Calculated properties

When ScCo₃Si₂ (P6/mmm, no. 191) is calculated with r2SCAN (remark: metallic, and in good metals electrons carry most of the heat), the ratio of bulk to shear moduli (K/G) is 1.52, the longitudinal acoustic velocity is 7.74 km s⁻¹, the shear wave velocity is 4.59 km s⁻¹, the Debye sound velocity vD is 5.08 km s⁻¹, the TD is 650 K and the minimum lattice thermal conductivity is 1.7 W m⁻¹ K⁻¹.

When BaAgSn2Se6 (C2/c) is calculated with r2SCAN+rVV10, the volume is 29.3 Å³ per atom.